| crystal | space group | system | theory | CBM depth below vacuum [eV] |
|---|---|---|---|---|
| Cs2PtC2 | P-3m1 | (11-20) surface, 11.5 Å film | LAK | 0.97 |
| MgTiO3 | - | (0001) film, about 9 Å thick, with Sn for the outermost Ti | rev-vdW-DF2 | 3.98 |